Calculated properties

SCAN gives ReWTeSe$_{3}$ (Pmn2$_{1}$) a density of states within about 0.4 eV of the Fermi level of 0.381 states/eV per atom. PBEsol predicts that Sn$_{11}$C (P3m1) has a density of states within about 0.4 eV of the Fermi level of 0.233 states/eV per atom, a shear modulus (Hill average) of 19.37 GPa, a Young's modulus (Hill average) of 50.89 GPa, an elastic constant C11 of 67.39 GPa, an elastic constant C12 of 35.59 GPa and an elastic constant C13 of 26.48 GPa. r²SCAN-L gives Cu$_{2}$Ru (Cmcm) a density of states within about 0.4 eV of the Fermi level of 1.018 states/eV per atom. LDA gives Nb$_{2}$FeBa$_{3}$O$_{9}$ (P$\bar{3}$m1) a density of states within about 0.4 eV of the Fermi level of 0.178 states/eV per atom, a spin polarisation near the Fermi level of -98.54 % and a largest spin moment on one atom of 3.457 μB.